S in place of Si at the interface of TiSi(001) on Si(111), 1.95×10¹⁴ per cm²
functional: r2SCAN meta-GGA
remark: a lone dopant may differ; an idealized interface; this method failed its lab check
electron Schottky barrier height: 0.14 eV
SBH for holes: 0.63 eV